Calculated properties

## low-density amorphous InGaZnO4 (4.75 g/cm³), O atom (neighbours Zn at 1.83 Å (which has 3 O), Ga at 1.88 Å (4 O), In at 2.08 Å (4 O); 3.21 Å from the defect) at an O vacancy (charge +2; the missing O was bonded to 2 In and 1 Zn; nearest metals Zn at 2.4 Å, Zn at 2.8 Å, In at 2.9 Å, Ga at 3.9 Å and Zn at 4.0 Å), 1 eV broadening, energy scale calibrated to ZnO's measured peak
r²SCAN with a full core hole results
remark: not checked against measurements; a learned potential made the glass; includes a lasting rearrangement of the glass
peak cross-section of the O K-edge absorption (1st of 4 peaks): 0.83 Mb
peak cross-section of the O K-edge absorption (2nd of 4 peaks): 0.90 Mb
peak cross-section of the O K-edge absorption (3rd of 4 peaks): 0.52 Mb
peak cross-section of the O K-edge absorption (4th of 4 peaks): 0.45 Mb